{"formula": "clean (10-10) surface of InN", "case": "neutral Sb atom on N's site, A = 1.61 nm² per surface cell", "xc": "RPBE//r²SCAN+rVV10", "remark": "r2SCAN+rVV10 missed its lab check; includes a rearrangement of the surface", "ΔE_seg(L6→L3), negative for favourable segregation [eV]": -0.75}